DFT results

| Formula | Space group | Functional | Result |
|---|---|---|---|
| Pd5Ba2P4 | Fmmm | DFT-r2SCAN | Ba 5p electron count per atom (filled states) 6.0; centroid of the occupied Ba 5p PDOS (EF = 0) -13.97 eV; Pd 4d electron count per atom (filled states) 9.2; centroid of the occupied Pd 4d PDOS (EF = 0) -3.57 eV; P 3p electron count per atom (filled states) 3.9; centroid of the occupied P 3p PDOS (EF = 0) -3.87 eV |
| Sr2Ag3 | Cmcm | DFT-r2SCAN | Ag 4d electron count per atom (filled states) 9.9; centroid of the occupied Ag 4d PDOS (EF = 0) -4.95 eV |
| CuPdY | Cmcm | DFT-r2SCAN | Y 4d electron count per atom (filled states) 2.0; centroid of the occupied Y 4d PDOS (EF = 0) -2.48 eV; Pd 4d electron count per atom (filled states) 9.3; centroid of the occupied Pd 4d PDOS (EF = 0) -3.58 eV; Cu 3d electron count per atom (filled states) 9.8; centroid of the occupied Cu 3d PDOS (EF = 0) -2.76 eV |
| Ga2Pt5Ba | Immm | DFT-r2SCAN | Ba 5p electron count per atom (filled states) 5.9; centroid of the occupied Ba 5p PDOS (EF = 0) -13.15 eV; Pt 5d electron count per atom (filled states) 9.1; centroid of the occupied Pt 5d PDOS (EF = 0) -3.17 eV; Ga 4s electron count per atom (filled states) 1.3; centroid of the occupied Ga 4s PDOS (EF = 0) -7.16 eV |
| Ni3Ca2Si2 | Pmma | DFT-r2SCAN | Ni 3d electron count per atom (filled states) 9.0; centroid of the occupied Ni 3d PDOS (EF = 0) -2.04 eV; Si 3p electron count per atom (filled states) 3.6; centroid of the occupied Si 3p PDOS (EF = 0) -3.09 eV |
| C5H8N4O3 | P2_1 | r²SCAN+rVV10 | N 2p electron count per atom (filled states) 3.2; occupied N 2p band center relative to the valence band maximum -6.49 eV |
| Ga2Pd8Se | C2/m | DFT-r2SCAN | Pd 4d electron count per atom (filled states) 9.3; centroid of the occupied Pd 4d PDOS (EF = 0) -2.80 eV; Ga 4s electron count per atom (filled states) 1.2; centroid of the occupied Ga 4s PDOS (EF = 0) -7.21 eV; Ga 4p electron count per atom (filled states) 2.0; centroid of the occupied Ga 4p PDOS (EF = 0) -3.86 eV |
| Mg2Ag6Sn | C2/m | DFT-r2SCAN | Ag 4d electron count per atom (filled states) 9.9; centroid of the occupied Ag 4d PDOS (EF = 0) -5.15 eV; Sn 5s electron count per atom (filled states) 1.7; centroid of the occupied Sn 5s PDOS (EF = 0) -7.62 eV; Sn 5p electron count per atom (filled states) 3.7; centroid of the occupied Sn 5p PDOS (EF = 0) -3.18 eV |
| Sn2InTlBr6 | R3 | r²SCAN+rVV10 | Sn 5s electron count per atom (filled states) 1.9; occupied Sn 5s band center relative to the valence band maximum -4.93 eV; Sn 5p electron count per atom (filled states) 1.5; Br 4p electron count per atom (filled states) 5.3; occupied Br 4p band center relative to the valence band maximum -2.06 eV |
| LaPt6B2 | P6/mmm | DFT-r2SCAN | B 2p electron count per atom (filled states) 2.5; centroid of the occupied B 2p PDOS (EF = 0) -5.52 eV |
| Ni3Mg2P | R-3m | DFT-r2SCAN | Ni 3d electron count per atom (filled states) 9.0; centroid of the occupied Ni 3d PDOS (EF = 0) -2.26 eV; P 3p electron count per atom (filled states) 4.1; centroid of the occupied P 3p PDOS (EF = 0) -5.57 eV |
| PuPaCa2N4 | P2/m | DFT-r2SCAN | Pu 5f electron count per atom (filled states) 5.1; centroid of the occupied Pu 5f PDOS (EF = 0) -1.08 eV; N 2p electron count per atom (filled states) 4.1; centroid of the occupied N 2p PDOS (EF = 0) -3.28 eV |
| potassium indium tungstate | P-3m1 | DFT-r2SCAN | W 5d electron count per atom (filled states) 3.2; occupied W 5d band center relative to the valence band maximum -3.21 eV; O 2p electron count per atom (filled states) 4.8; occupied O 2p band center relative to the valence band maximum -1.71 eV |
| YSc2Ir3 | P4/mmm | DFT-r2SCAN | Y 4d electron count per atom (filled states) 2.2; centroid of the occupied Y 4d PDOS (EF = 0) -2.90 eV; Sc 3d electron count per atom (filled states) 1.8; centroid of the occupied Sc 3d PDOS (EF = 0) -2.91 eV; Ir 5d electron count per atom (filled states) 8.1; centroid of the occupied Ir 5d PDOS (EF = 0) -2.85 eV |
| C8H8Cl3N3O4S2 | P-1 | r²SCAN+rVV10 | C 2p electron count per atom (filled states) 2.7; occupied C 2p band center relative to the valence band maximum -5.68 eV; H 1s electron count per atom (filled states) 0.6; occupied H 1s band center relative to the valence band maximum -7.13 eV; O 2p electron count per atom (filled states) 4.8; occupied O 2p band center relative to the valence band maximum -3.84 eV |
| GaPt2CeSi | P4/nmm | DFT-r2SCAN | Ga 4s electron count per atom (filled states) 1.1; centroid of the occupied Ga 4s PDOS (EF = 0) -6.69 eV; Ga 4p electron count per atom (filled states) 2.1; centroid of the occupied Ga 4p PDOS (EF = 0) -3.24 eV; Si 3p electron count per atom (filled states) 2.8; centroid of the occupied Si 3p PDOS (EF = 0) -4.14 eV |
| Al2Pt4PdY | I4/mmm | DFT-r2SCAN | Y 4d electron count per atom (filled states) 2.1; centroid of the occupied Y 4d PDOS (EF = 0) -3.32 eV; Pd 4d electron count per atom (filled states) 9.3; centroid of the occupied Pd 4d PDOS (EF = 0) -2.99 eV; Pt 5d electron count per atom (filled states) 9.0; centroid of the occupied Pt 5d PDOS (EF = 0) -3.91 eV |
| SnGaV6 | Amm2 | DFT-r2SCAN | Sn 5s electron count per atom (filled states) 1.3; centroid of the occupied Sn 5s PDOS (EF = 0) -8.76 eV; Sn 5p electron count per atom (filled states) 3.2; centroid of the occupied Sn 5p PDOS (EF = 0) -3.63 eV |
| MgScY14 | Amm2 | DFT-r2SCAN | Y 4d electron count per atom (filled states) 2.1; centroid of the occupied Y 4d PDOS (EF = 0) -0.95 eV; Sc 3d electron count per atom (filled states) 1.6; centroid of the occupied Sc 3d PDOS (EF = 0) -0.87 eV |
| Zr2Hf3 | Cmcm | DFT-r2SCAN | Hf 5d electron count per atom (filled states) 3.0; centroid of the occupied Hf 5d PDOS (EF = 0) -1.69 eV; Zr 4d electron count per atom (filled states) 3.1; centroid of the occupied Zr 4d PDOS (EF = 0) -1.68 eV |
| Ce5N4F | C2/m | DFT-r2SCAN | F 2p electron count per atom (filled states) 5.4; centroid of the occupied F 2p PDOS (EF = 0) -8.69 eV |
| VMn2Zn | P4/mmm | DFT-r2SCAN | V 3d electron count per atom (filled states) 4.0; centroid of the occupied V 3d PDOS (EF = 0) -1.75 eV; Mn 3d electron count per atom (filled states) 5.7; centroid of the occupied Mn 3d PDOS (EF = 0) -2.89 eV; Zn 3d electron count per atom (filled states) 9.9; centroid of the occupied Zn 3d PDOS (EF = 0) -7.48 eV |
| BaPd2Sn2 | P21/m | DFT-r2SCAN | Ba 5p electron count per atom (filled states) 6.0; centroid of the occupied Ba 5p PDOS (EF = 0) -13.49 eV; Pd 4d electron count per atom (filled states) 9.4; centroid of the occupied Pd 4d PDOS (EF = 0) -3.12 eV; Sn 5s electron count per atom (filled states) 1.5; centroid of the occupied Sn 5s PDOS (EF = 0) -7.30 eV |
| Al2Au3Cu | C2/m | DFT-r2SCAN | Cu 3d electron count per atom (filled states) 9.8; centroid of the occupied Cu 3d PDOS (EF = 0) -2.66 eV; Au 5d electron count per atom (filled states) 9.6; centroid of the occupied Au 5d PDOS (EF = 0) -5.37 eV; Al 3p electron count per atom (filled states) 2.4; centroid of the occupied Al 3p PDOS (EF = 0) -4.54 eV |